crystal	symmetry	theory	result
La2CuAsS5	Cmc21	r2SCAN	pressure coefficient of the band gap dE_g/dP -19.1 meV/GPa; calculated derivative of the band gap with respect to ln V 1.22 eV; calculated change in the smallest direct energy gap per unit volumetric strain 2.29 eV; bulk modulus under hydrostatic loading 63.9 GPa
ordered BaGa1.5Al0.5	#69	r2SCAN	bare conduction-electron plasma energy Ep 2.72 eV; minimum principal-axis bare plasma energy ħω_p,min 1.53 eV; lowest plasmon excitation energy 1.94 eV; above-plasmon transparency window width 0.00 eV; solar energy absorption of an opaque layer 53 %; luminous transmittance T_lum for a 10 nm thin film 48 %
ScCo2Sb	#225	r2SCAN	Sc 3d projected DOS at the Fermi level (states/eV per Sc atom) 0.24; Co 3d projected DOS at the Fermi level (states/eV per Co atom) 0.10; Sb 5s projected DOS at the Fermi level (states/eV per Sb atom) 0.006; Sb 5p projected DOS at the Fermi level (states/eV per Sb atom) 0.076
Ru2Ge3	#116	r2SCAN	shortest Ru–Ge bond length 2.39 Å
Y4CTe2Se	P2/m	r2SCAN	EFG Vzz (C) -0.45 ×10²¹ V/m²; asymmetry parameter η of the C EFG tensor 0.05; EFG Vzz (Se) -3.13 ×10²¹ V/m²; asymmetry parameter η of the Se EFG tensor 0.86
Mn7C3	Pnma	r2SCAN	ρλ along the worst axis 49.1 ×10⁻¹⁶ Ω m²
MoGe	#198	r2SCAN	formation energy -0.1 eV/atom
SrCa2CoF8	#10	r2SCAN+U	average Sr Bader charge 1.71 e; average Ca Bader charge 1.69 e; average Co Bader charge 1.57 e; average F Bader charge -0.83 e
Ti2V3Co	#166	r2SCAN	ε″ (interband, 0.5 eV) 83; ε″ (interband, 0.75 eV) 81; ε″ (interband, 1 eV) 58; ε″ (interband, 1.25 eV) 49; ε″ (interband, 1.5 eV) 51; ε″ (interband, 2 eV) 27
LaAu2Al2	P4/nmm	r2SCAN	wavelength at the reflectance minimum 600 nm; reflectance R(λ_dip) 48 %
Fr2AmO3	#36	r2SCAN	formation energy -2.1 eV/atom
Sc6MnGa2	#189	r2SCAN	Bader volume averaged over Sc sites 14.3 Å3; Bader volume averaged over Mn sites 36.2 Å3; Bader volume averaged over Ga sites 34.2 Å3
C20H31N8O11V3Zn2	P1	r2SCAN+rVV10 shifted to the HSE06 gap	principal refractive index at 589 nm (56° from a) 1.75; principal refractive index at 589 nm (37° from a) 1.81; n (λ = 589 nm, E at 24° to c) 1.88
V2CrIr9	P4/mmm	r2SCAN	plasma energy ħω_p 5.18 eV; vF,rms 4.70 ×10⁵ m/s; ρ·λ 9.95 ×10⁻¹⁶ Ω m²; min. plasma freq. 4.94 eV; maximum plasma frequency 5.30 eV; resistivity–mean free path product along the best axis 9.60 ×10⁻¹⁶ Ω m²
MgTiCo2	#225	r2SCAN	CIELAB lightness 78; a* value 0.00; CIELAB b* -3; CIELAB chroma C* 3
PtSnSb	#14	r2SCAN	ε″ (interband, 3 eV) 22; ε″ (interband, 5 eV) 7.3